{"formula": "Ti2MoAlC2", "sg": "P6_3mc, hexagonal", "xc": "r2SCAN+SOC", "density of states within about 0.4 eV of the Fermi level [states/eV per atom]": 0.340}
{"formula": "Co2Al5", "sg": "P6_3/mmc, hexagonal", "xc": "HSEsol", "remark": "doubtful: the average over energy may be far from the value at the Fermi level itself, and can even change the other way", "density of states within about 0.4 eV of the Fermi level [states/eV per atom]": 0.140}
{"formula": "Y8As3PS4", "sg": "R-3m", "xc": "PBEsol", "density of states within about 0.4 eV of the Fermi level [states/eV per atom]": 0.315}
{"formula": "BaLaSi2", "sg": "P2_1/m, monoclinic", "case": "Sr substituting for Ba (SrBa), sublattice concentration 1/8", "xc": "PBEsol", "density of states within about 0.4 eV of the Fermi level [states/eV per atom]": 0.662}
{"formula": "Nb2AuC", "sg": "P6_3/mmc, hexagonal", "case": "Ge substituting for C (GeC), sublattice concentration 1/8", "xc": "LDA", "density of states within about 0.4 eV of the Fermi level [states/eV per atom]": 0.628}
{"formula": "PdNiGe2", "sg": "P2_1/m, monoclinic", "xc": "PBEsol", "density of states within about 0.4 eV of the Fermi level [states/eV per atom]": 0.325}
{"formula": "CuSO4", "sg": "P-42c", "xc": "r2SCAN", "density of states within about 0.4 eV of the Fermi level [states/eV per atom]": 0.250, "spin polarisation near the Fermi level [%]": -77.01, "largest spin moment on one atom [μB]": 0.685, "measured": "CuSO4 (CuSO4 type, Pnma): ordered moment = 0.8 μB (for Cu, neutron diffraction)"}
{"formula": "ScHf3Al8", "sg": "P3m1, trigonal", "xc": "r2SCAN", "density of states within about 0.4 eV of the Fermi level [states/eV per atom]": 0.380}
{"formula": "Ba3Cu4P4", "sg": "P-3m1, trigonal", "case": "Zr substituting for Ba (ZrBa) (site 2 of 2), sublattice concentration 1/9", "xc": "r2SCAN", "density of states within about 0.4 eV of the Fermi level [states/eV per atom]": 0.346}
{"formula": "MgZrGa2", "sg": "P4/mmm", "case": "neutral Mg-on-Ga antisite, 32-atom cell", "xc": "PBEsol", "density of states within about 0.4 eV of the Fermi level [states/eV per atom]": 0.319}
{"formula": "ScMnCo2C", "sg": "P2/m, monoclinic", "case": "Fe substituting for Co (FeCo), sublattice concentration 1/12", "xc": "PBEsol", "density of states within about 0.4 eV of the Fermi level [states/eV per atom]": 0.776, "spin polarisation near the Fermi level [%]": -42.45, "net spin moment of the cell [μB]": 12.63, "largest spin moment on one atom [μB]": 1.224}
{"formula": "Ni3InSnSe2", "sg": "R-3m, rhombohedral", "case": "neutral Se-site vacancy (VSe), simulation box of 28 atoms", "xc": "GAM", "density of states within about 0.4 eV of the Fermi level [states/eV per atom]": 0.604}
{"formula": "Ca4MnCu5Ni2As8", "sg": "I-42m, tetragonal", "xc": "r2SCAN", "density of states within about 0.4 eV of the Fermi level [states/eV per atom]": 0.354, "spin polarisation near the Fermi level [%]": 30.17, "largest spin moment on one atom [μB]": 3.636, "energy of mixing from Ca2Cu3NiAs4 and Ca2Mn3NiAs4 in the P-4m2 structure [meV/atom]": -21.16}
{"formula": "Ti8Nb2CrSb5", "sg": "C2, monoclinic", "case": "Bi substituting for Sb (BiSb) (next to 2 Nb and 8 Ti), sublattice concentration 1/10", "xc": "PBEsol", "density of states within about 0.4 eV of the Fermi level [states/eV per atom]": 0.890}
{"formula": "Ge2C", "sg": "I-4m2", "xc": "HSE06", "remark": "doubtful: the average over energy may be far from the value at the Fermi level itself, and can even change the other way", "density of states within about 0.4 eV of the Fermi level [states/eV per atom]": 0.016}
{"formula": "HfPd3Ga2", "sg": "P-3m1, trigonal", "case": "Cu substituting for Pd (CuPd) (next to 7 Ga, 1 Hf and 6 Pd), sublattice concentration 1/18", "xc": "HSE06", "density of states within about 0.4 eV of the Fermi level [states/eV per atom]": 0.350}
{"formula": "Mg3Sc2Au2Zn", "sg": "P-4m2, tetragonal", "xc": "vdW-DF2", "density of states within about 0.4 eV of the Fermi level [states/eV per atom]": 0.524}
{"formula": "Ni2B", "sg": "Pnma", "case": "neutral Ni vacancy (15-fold site), 24-atom cell", "xc": "r2SCAN", "density of states within about 0.4 eV of the Fermi level [states/eV per atom]": 0.532}
{"formula": "B2 NiAl", "case": "Si substituting for Ni (SiNi), sublattice concentration 1/16", "xc": "r2SCAN", "density of states within about 0.4 eV of the Fermi level [states/eV per atom]": 0.358}
{"formula": "Nb3S4", "sg": "P6_3/m, hexagonal", "case": "vanadium substituting for Nb, sublattice concentration 1/12", "xc": "HSE06", "density of states within about 0.4 eV of the Fermi level [states/eV per atom]": 0.308}
{"formula": "CaMg8Y3", "sg": "P3m1, trigonal", "case": "neutral Y-site vacancy (VY) (next to 3 Ca, 12 Mg and 1 Y), simulation box of 36 atoms", "xc": "LDA", "density of states within about 0.4 eV of the Fermi level [states/eV per atom]": 0.991}
{"formula": "ordered W0.75Mo0.25N", "sg": "Pmn2_1, orthorhombic", "case": "neutral N-site vacancy (VN) (next to 1 Mo and 5 W), simulation box of 32 atoms", "xc": "MS-B86bl", "density of states within about 0.4 eV of the Fermi level [states/eV per atom]": 0.446}
{"formula": "LaYRh2Ge4", "sg": "C2/m, monoclinic", "xc": "BEEF-vdW", "density of states within about 0.4 eV of the Fermi level [states/eV per atom]": 0.451}
{"formula": "Li5Tl2", "sg": "R-3m, rhombohedral", "xc": "r2SCAN+D3(BJ)", "density of states within about 0.4 eV of the Fermi level [states/eV per atom]": 0.331}
{"formula": "ThSi2-type YSi2", "case": "Hf substituting for Y (HfY), sublattice concentration 1/10", "xc": "AM05", "density of states within about 0.4 eV of the Fermi level [states/eV per atom]": 0.435}
{"formula": "AgCo3CuAl3", "sg": "P4mm", "xc": "LDA", "density of states within about 0.4 eV of the Fermi level [states/eV per atom]": 0.799, "spin polarisation near the Fermi level [%]": -48.94, "largest spin moment on one atom [μB]": 1.535}
{"formula": "CrPt6Cu", "sg": "Fm-3m, cubic", "case": "neutral Cu-site vacancy (VCu), simulation box of 32 atoms", "xc": "LDA", "density of states within about 0.4 eV of the Fermi level [states/eV per atom]": 1.133, "spin polarisation near the Fermi level [%]": 20.19, "largest spin moment on one atom [μB]": 2.475}
{"formula": "Li2IrBr6", "sg": "P-31m", "xc": "SCAN+rVV10", "density of states within about 0.4 eV of the Fermi level [states/eV per atom]": 0.568, "spin polarisation near the Fermi level [%]": -25.14, "largest spin moment on one atom [μB]": 0.459}
{"formula": "Y2MnNi4P3", "sg": "P-4m2, tetragonal", "case": "Re substituting for Mn (ReMn), sublattice concentration 1/4", "xc": "HSE12s", "density of states within about 0.4 eV of the Fermi level [states/eV per atom]": 0.322, "spin polarisation near the Fermi level [%]": 2.63, "net spin moment of the cell [μB]": 20.26, "largest spin moment on one atom [μB]": 4.337}
{"formula": "Sc2WRh9", "sg": "P4/mmm, tetragonal", "xc": "HSE12s", "density of states within about 0.4 eV of the Fermi level [states/eV per atom]": 0.553}
{"formula": "TiTaAl2", "sg": "P4/mmm, tetragonal", "case": "neutral Al-site vacancy (VAl), simulation box of 32 atoms", "xc": "r2SCAN", "density of states within about 0.4 eV of the Fermi level [states/eV per atom]": 0.603}
{"formula": "Mn3FeCo4", "sg": "P4/mmm, tetragonal", "case": "neutral Co-on-Fe antisite (CoFe), simulation box of 32 atoms", "xc": "r2SCAN+rVV10", "density of states within about 0.4 eV of the Fermi level [states/eV per atom]": 0.594, "spin polarisation near the Fermi level [%]": 56.47, "net spin moment of the cell [μB]": 69.22, "largest spin moment on one atom [μB]": 3.258}